Simulation summary

crystal; symmetry; theory; Mn-projected spin moment magnitude from a calculation with spin-orbit coupling [μB]; Zr-projected spin moment magnitude from a calculation with spin-orbit coupling [μB]; total spin magnetic moment with spin-orbit coupling [μB per formula unit]
TlMnZrTe3; Cmcm; r²SCAN+rVV10; 4.07; 0.34; 4.00